DFT results

formula, space group, case, functional, result, lab value
Os2Pt, P-3m1, -, r2SCAN, total magnetic moment per atom 0.0 μB/atom, -
KLiO, Cmce, temperature: 300, "Boltzmann equation in PET-MAD, on a structure that the potential relaxed and DFT didn't", "isotropic average of the lattice thermal conductivity κl at 300 K from MLP-based BTE calculations 1.82 W/(m K); largest eigenvalue of the κl tensor at 300 K (MLIP + BTE) 2.31 W/(m K); κL along the lowest-κ direction at 300 K (MLIP, BTE) 0.94 W/(m K); max/min LTC anisotropy at 300 K (MLIP-BTE) 2.47; average isotopically pure lattice thermal conductivity at 300 K (BTE, machine-learning potential) 1.87 W/(m K); average phonon linewidth-to-frequency ratio at 300 K from the Boltzmann transport equation with a machine-learned interatomic potential 8.0 %", -
brannerite-type MgV2O6, C2/m, -, r2SCAN, optical dielectric constant 4.92, -
Mg7Pt2C, I4/mmm, -, r2SCAN, total magnetic moment per atom 0.0 μB/atom, -
Li13Sn5, P-3m1, -, r2SCAN, "flat-surface absorptance averaged over the solar spectrum 52 %; plasmonic quality factor −ε1/ε2 at 800 nm 0.00; reflectance R at λ = 800 nm 47 %; daylight transmittance at a film thickness of 10 nm 44 %; reflectance contrast between polarisations at 800 nm 13 points; ωp,mid/ωp,max (principal values) 1", -
baddeleyite-type titanium dioxide, -, "gap: G0W0, wavelength: 315, thickness: 500", "an independent-particle absorption spectrum (r²SCAN, shifted to G0W0's gap)", Abbe number Vd 19.3, -
SrNbO2N (strontium niobium oxynitride), Ima2, -, r2SCAN, heat of formation -2.6 eV/atom, -
MnBr2 (manganese(II) bromide), I-42d, -, r²SCAN+U+rVV10, density 3.86 g/cc; energy relative to competing phases 90 meV atom⁻¹, "MnBr2 (hexagonal, P-3m1): density = 4.39 g/cm³"